Calculated properties

PBE+D4+SOC run on CdZnS2 in P-4m2 finished: volume per atom = 22.1 Å^3/atom
PET-MAD-S 1.6 (machine-learned potential) run on WTeS6 in P4/mmm finished: elastic stiffness constant C44 = 3.48 GPa
PBEsol run on Ti4FeIr2Cu in R-3m finished: magnetization M = 0.06 μB per atom
r2SCAN run on Au2In in P63/mmc finished: volume per atom = 19.1 Å^3/atom
LDA run on Ga3B3N4P2 in P3m1, at 3 GPa finished: calculated energy gap = 0.00 eV
PBEsol run on TlAuP2 in R3m finished: volumetric mass density = 8.150 g/cc, ⟨d_NN⟩ = 2.436 Å, a-axis lattice constant = 4.041 Å, lattice parameter c = 20.03 Å, mean Au-site bond distance (CN = 4) = 2.402 Å
PBE run on t-HfO2 finished: E − E_fluorite = -34.38 meV per atom
PBEsol run on Ga4Cl7 in R-3m, at 2 GPa finished: volume per atom = 23.3 Å^3/atom
PBEsol run on ordered Sn2.5Ge0.5C2 in R3m, at 20 GPa finished: dilatation ΔV/V = -14.07 %
LDA run on Mo3SnTe8 in Pmm2 finished: average DOS within approximately ±0.4 eV of the Fermi level = 0.377 states/eV per atom
LDA run on ordered AlTe0.5Se0.5 in R3m finished: enthalpy of formation = -0.47 eV per atom
r2SCAN run on NiMo in P4/mmm, +1.6% biaxial strain parallel to (001), zero out-of-plane strain finished: average DOS within approximately ±0.2 eV of the Fermi level = 1.008 states/eV per atom, average Fermi velocity = 3.944 10⁵ m/s, ΔE vs. the undeformed cell = 10.66 meV per atom, average of the two in-plane principal stresses (tension taken as positive) = 8.510 GPa
PBE run on Co2MgO4 in Pmmn, (100)-plane biaxial strain: -2.4% (remark: doubtful) finished: orientationally averaged effective hole mass (harmonic average) = 3.162 m_e
B3LYP run on InAlN2 in P3m1, at 4.5 GPa finished: calculated energy gap = 2.52 eV; vs experimental value: Al0.5In0.5N (alloy, wurtzite, P63mc): optical gap 2.56 eV (film, sputtered on sapphire, degenerate n-type 10^20-10^21 cm-3, Burstein-Moss shifted)
PET-OMAD-S+D3(BJ) (machine-learned potential) run on ordered WS1.25Se0.75 in Pm, Pm atomic arrangement with 18% mixed pairs finished: volume per atom = 17.4 Å^3/atom
PET-OMAD-S (machine-learned potential) run on ZrSi3C2Ge2 in P3m1 finished: volume per atom = 14.9 Å^3/atom
PBE0 run on wurtzite InN in P6_3mc, (0001)-plane biaxial strain: +3% (remark: doubtful: the step to a band edge, which was taken from another method's bands, may not hold here) finished: calculated direct gap E_g,dir = 1.189 eV; vs experimental value: unstrained InN (P63mc): band gap 0.7 eV (300 K, direct)
PBEsol run on Zr2CO in P4/mmm finished: bulk modulus B_0 = 237 GPa
LAK run on sudburyite (PdSb) in P6_3/mmc, initially P63/mmc finished: enthalpy of formation = -0.34 eV per atom
LDA run on TiZrBa2O6 in P4/mmm finished: volumetric mass density = 6.403 g/cc, ⟨d_NN⟩ = 2.158 Å, a-axis lattice constant = 5.704 Å, lattice parameter c = 4.063 Å, mean Ti-site bond distance (CN = 6) = 1.982 Å
PBE run on RbCaBr2I in Pmma, +2.4% uniaxial strain along [001] finished: a-axis lattice constant = 8.353 Å, unit cell dimension b = 5.694 Å, lattice parameter c = 8.697 Å, volumetric mass density = 3.309 g/cc, ⟨d_NN⟩ = 3.090 Å, minimum first-shell distance around Rb = 3.709 Å
HSE06 run on S in P3_221, under uniaxial strain of +1.5% in the [1-100] direction finished: calculated direct gap E_g,dir = 3.204 eV
PBE run on B2 MgY in Pm-3m (remark: doubtful) finished: average Fermi velocity = 2.962 10⁵ m/s
LAK run on CoCl2, free-standing 2D crystal finished: ionization energy = 7.08 eV